Si dangling bond with N_3 back-bonding and an added Br, near the SiO2-on-Si3N4 interface, distance from interface 1 into the amorphous Si3N4: 6.8 Å by HISS (remark: one site in one model; the site was built around H, so may be tight; a lower structure may be missing; not checked against measurements) -> binding energy (positive if bound) relative to a free Br atom (charge +1 before and after) -0.73 eV, binding energy (positive if bound) relative to a free Br atom (Fermi level at mid-gap of amorphous Si3N4) 1.16 eV, binding energy (positive if bound) relative to a free Br atom (Fermi level at the CBM of amorphous Si3N4) 1.35 eV